Computed values

gaseous Al(NEtMe)3 by PBE0-D3(BJ) → dipole moment 0.04 D, HOMO energy -5.90 eV, calculated HOMO-LUMO gap 5.63 eV, zero-point energy 873.5 kJ/mol, standard entropy at 298 K 578 J/(mol K), harmonic wavenumber of the strongest infrared band 1044 cm-1
26-cation-layer free-standing (210) slab of NaCl-type MgO (Fm-3m), bare by r²SCAN+rVV10 (remark: this method missed its lab check) → change from the bulk in the spacing between cation layers 1 and 2 (counted from the surface, mean of both faces) 2.1 %, change from the bulk in the spacing between cation layers 2 and 3 (counted from the surface, mean of both faces) -21.9 %, change from the bulk in the spacing between cation layers 3 and 4 (counted from the surface, mean of both faces) 15.7 %, change from the bulk in the spacing between cation layers 4 and 5 (counted from the surface, mean of both faces) -2.9 %, change from the bulk in the spacing between cation layers 5 and 6 (counted from the surface, mean of both faces) -0.8 %, change from the bulk in the spacing between cation layers 6 and 7 (counted from the surface, mean of both faces) 0.7 %
interstitial H in amorphous Ga-Zn oxide (Ga:Zn = 1:2), charge -1, as a hydroxyl whose O is bonded to Ga at 1.99 Å, Zn at 2.01 Å, Zn at 2.08 Å, with the next O 1.46 Å from H by r²SCAN (remark: a learned potential made the glass; this method's wavenumbers just missed their lab check) → harmonic O-H stretch wavenumber 2422 cm-1, O-H bond length 1.033 Å, Bader charge of H 0.64 e
Al[MeC(NiPr)2](CH₃)₂ adsorbed on AlNi-terminated NiAl(110), iPr-amd: N,N'-diisopropylacetamidinate by RPBE//rev-vdW-DF2 (remark: the same calculation in rev-vdW-DF2 missed its lab check) → adsorption energy (negative if bound) 0.44 eV, formation energy (against Al(s), CH4(g), NH3(g) and H2(g)) 9.04 eV
initially adsorbate-free monoclinic HfO₂(1̄11) after uptake of 3.1 HBr per nm², reaction HBr(g) → HBr(surface, split or whole), 1.31 nm² cell by rev-vdW-DF2//r²SCAN+rVV10 (remark: not checked against measurements; a rebuilt layer, which a real surface needn't reach) → mean reaction energy (from zero up to this coverage) -1.80 eV, mean reaction energy (from 1.5 per nm² up to this coverage) -1.63 eV
gas-phase dissociation SiF3(NEt2) → SiF3 + NEt2 by ωB97M-V//ωB97X-D3(BJ) (remark: not checked against measurements) → bond dissociation energy at 0 K 4.56 eV
yttrium silicide YSi (space group #63), missing yttrium atom by r²SCAN + transition-state theory with r²SCAN vibrations (remark: this method missed its lab check on diffusion in compounds; a lower path may exist) → log10 of the defect's own diffusion coefficient in cm²/s at 300 °C (along b) -23.4
Al₂Lu intermetallic (space group #227), Lu_Al–V_Al defect complex by GGA-PBEsol (remark: the same calculation in r2SCAN missed its lab check on diffusion in compounds) → effective formation energy (stoichiometric crystal at 300 °C) 2.75 eV
a-Al₂O₃ (7.2 OH/nm²), surface O atom (bonded to H and Al, and to Si of the adsorbate; level with the adsorbate-free surface's top heavy atom) beside intact adsorbed Si(nPr)Cl3, coverage 0.90 per nm² by PBEsol ΔSCF on r²SCAN+rVV10 geometries (remark: its lab check passed, but had no case like this; one small patch, and a learned potential made the glass; the surface is metastable, as it has a lower form; at best metastable, as a reacted form is lower; a bond of the surface opens) → core-level O 1s binding energy (from the vacuum level of the adsorbate-free surface, calibrated to one measured line) 538.71 eV, core-level O 1s binding-energy shift (relative to the substrate's own line) 2.66 eV
Cu2O(100) with 5.6 bridging OH per nm² (a model of copper's native oxide), reaction O-[C3H9Si]* + MoCl5 → O-MoCl4* + [C3H9Si]Cl at a full inhibitor layer of (dimethylamino)trimethylsilane (bound by SiMe3(NMe2) + H* → SiC3H9* + C2H7N; 2.8 per nm²), less one molecule per cell,, 1.43 nm² cell by rev-vdW-DF2//r²SCAN+rVV10 (remark: not checked against measurements; an unconfirmed saddle) → transition-state energy (relative to the separated reactants) 0.41 eV, activation barrier (from the adsorbed state) 1.94 eV
Ag replacing Ti at the (011) twin boundary in C54-phase TiSi₂, one solute atom per 1.13 nm², with a the shortest axis and c the longest by r²SCAN (remark: not checked against measurements; the fracture surfaces are metastable) → Rice-Wang change in the work of separation per solute atom (negative if embrittling) (solute at its most stable site on either fracture surface) -1.88 eV, change in the work of separation per area (solute at its most stable site on either fracture surface) -0.27 J/m², free-surface segregation energy from a substitutional site in bulk TiSi2 (negative if bound) (solute at its most stable site on either fracture surface) -2.41 eV
Si (space group #227), ordered alloy with arsenic at a site fraction x = 1/32 on the silicon sublattice, neutral Si31As cell of symmetry I-43m, in shear on (111) along [11-2], other stresses relaxed by r²SCAN → strain energy (at 1.4% shear strain) 0.5 meV/atom, strain energy (at 3.5% shear strain) 3.3 meV/atom, strain energy (at 7% shear strain) 12.6 meV/atom, strain energy (at 10.5% shear strain) 27.3 meV/atom, strain energy (at 14% shear strain) 48.2 meV/atom, strain energy (at 17.5% shear strain) 75.2 meV/atom
transition state of the gas-phase protolysis CoCp2 + HI → CoCpI + CpH, doublet path, step 2 of 2 by ωB97X-D3(BJ) → magnitude of the imaginary frequency 53 cm-1, total Hirshfeld charge on the first reactant's atoms 0.59 e, net spin population on the first reactant's atoms 0.96
the fcc Rh(111) / 28.4 O atoms per nm² / fcc Rh(111) junction, listed from the bottom up, close-packed rows parallel, the two leads twinned by r²SCAN (remark: an idealized interface) → net Bader charge per area of the O -26.4 e/nm²
anatase TiO2 (space group I41/amd), Al on Ti's site, charge -1 by r²SCAN → Bader charge of O (mean over 6 atoms 1.9 Å from the defect's centre) -1.26 e, Bader charge of Ti (mean over 4 atoms 3.0 Å from the defect's centre) 2.32 e, Bader charge of Ti (mean over 4 atoms 3.7 Å from the defect's centre) 2.32 e, Bader charge of O (one atom 3.9 Å from the defect's centre) -1.17 e
gas-phase negative ion formation via e⁻ + SbHF₂ → SbF₂ + H⁻ by r²SCAN-D4//ωB97X-D3(BJ) (remark: not checked against measurements) → thermochemical threshold energy at 0 K 1.95 eV
the gas-phase dissociation Ru(MeCp)H → Ru(MeCp) + H by ωB97M-V//ωB97X-D3(BJ) (remark: not checked against measurements) → bond dissociation energy at 0 K 3.21 eV
reactant complex (RC) for the abstraction SnCl₄(g) + SiH₃(g) → SnCl₃(g) + SiH₃Cl(g), doublet by r²SCAN-D4//ωB97X-D3(BJ) (remark: not checked against measurements) → enthalpy at 298 K relative to the separated reactants -16.9 kJ/mol
methylated a-SiO₂ representing SiOCH, with surface densities of 2.8 nm⁻² for Si-CH₃ and 1.4 nm⁻² for OH, reaction [CH3O3S]* + Ru(tmm)(CO)3 → [CH3O3S]Ru(tmm)(CO)2* + CO (Ru(tmm)(CO)3 = tricarbonyl(trimethylenemethane)ruthenium) at a full inhibitor layer of methanesulfonic acid (bound by MeSO3H + OH* → CH3SO3* + H2O; 0.7 per nm²), 1.45 nm² cell by optB88-vdW//r²SCAN+rVV10 (remark: not checked against measurements; an unconfirmed saddle; one patch of a glass that a learned potential made; the slab may have a lower form) → transition-state energy (relative to the separated reactants) 1.22 eV, activation barrier (from the adsorbed state) 1.87 eV
clean TiN (100) facet, reaction Si(nPr)Cl3 → Si(nPr)Cl2* + Cl* (Si(nPr)Cl3 = trichloro(propyl)silane), 1.16 nm² cell by rev-vdW-DF2//r²SCAN+rVV10 (remark: not checked against measurements) → reaction energy (from the separated reactants to the adsorbed products) -1.76 eV
solid ZrO₂ (space group P21/c), etch reaction ZrO2(s) + 4 Hhfac(g) → Zr(hfac)4(g) + 2 H2O(g) by RPBE//r²SCAN+rVV10 (remark: only r2SCAN+rVV10 has a lab check's verdict) → overall reaction energy per atom removed -0.15 eV
conversion of adsorbed RhCl(CO)₂ and adsorbed hydrogen into adsorbed Rh(CO)₂ and adsorbed HCl on Al/Rh-terminated RhAl(110) by harmonic transition-state theory on RPBE//rev-vdW-DF2 (remark: only an estimate, as no saddle converged) → log10 of the forward rate constant in s⁻¹ (200 °C, per site at unit coverages) -1.7, log10 of the forward rate constant in s⁻¹ (300 °C, per site at unit coverages) 1.1, log10 of the forward rate constant in s⁻¹ (400 °C, per site at unit coverages) 3.0, log10 of the backward rate constant in s⁻¹ (300 °C, per site at unit coverages) 3.0
interstitial Al in amorphous Ti₃₈B₂₅N₃₇, relaxed from the largest voids, mean over sites by PBEsol on r²SCAN geometries (remark: not checked against measurements; a learned potential made the glass) → solution energy (against bulk Al) -0.33 eV
a 6-atom Cu cluster on Ti(0001), unreacted with the surface by RPBE (remark: the same calculation in r2SCAN+rVV10 missed its lab check; the slab's magnetism may be an artefact) → energy of the heaped or upright form less the flat-lying form 1.23 eV
polar orthorhombic (Pca21) ZrO2 with Lu on 18.8% of the cation sites and compensating vacancies on 4.69% of the O sites, stress-free, one quasi-random Zr26Lu6O61 cell, single domain, axis 1 the long one and 3 along the polarization as counted from fluorite by GGA-PBEsol (remark: not checked against measurements; the polar phase is strongly distorted; functionals disagree widely) → piezoelectric constant e33 0.31 C/m²
gas-phase dissociative attachment (e + CH₂=CHCN → H + CHCHCN⁻), parent molecule: acrylonitrile by CCSD(T)//ωB97X-D3(BJ) (remark: not checked against measurements) → thermochemical threshold energy at 0 K 2.94 eV
N_O in amorphous In-Zn oxide (In:Zn = 5:1), at an O site originally bonded to Zn at 1.93 Å, In at 2.10 Å, In at 2.14 Å by DD-PBE0 (remark: a learned potential made the glass; not checked against measurements, and a related check on crystals missed; one site in one model) → transition level below conduction band (+1/-1) 0.11 eV, transition level above valence band (+1/-1) 2.43 eV
gaseous (ethyldimethylamine)trihydridoaluminium (AlH3(NEtMe2)), C atom (bonded to 3 H and N; one of 2 alike), isolated molecule by r²SCAN+rVV10 → bond length C-H 1.09 Å, bond length C-N 1.48 Å
BH₃ on Ru(0001)-(1×1)-H with H in fcc hollow sites, coverage 0.99 per nm², intact by r²SCAN+rVV10 (remark: a bond of the surface opens) → shortest bond from adsorbate B to surface Ru 2.29 Å, shortest bond from adsorbate H to surface Ru 1.71 Å, shortest bond from adsorbate B to surface H 1.32 Å, largest change in B-H bond length on adsorption 0.132 Å
F_O in amorphous In-Ga oxide (In:Ga = 3:1), at an O site originally bonded to In at 2.13 Å, In at 2.21 Å, In at 2.31 Å, In at 2.64 Å, Fermi level at the conduction band minimum, against ½F2 and ½O2 by r²SCAN (remark: a learned potential made the glass; not checked against measurements; one site in one model) → formation energy (charge +1) -2.00 eV
amorphous In-Ga oxide (In:Ga = 1:2), O atom (bonded to 2 In and 1 Ga at 1.91 to 2.23 Å), defect-free, quenched sample 1 by HSE06 on r²SCAN geometries (remark: such values missed their lab check; a learned potential made the glass) → quadrupole coupling C_Q of ¹⁷O 5.16 MHz
bcc Mo(210) with a flat, clean surface, primitive surface cell by r²SCAN (remark: not checked against measurements) → fraction of electrons reflected into another band 0.41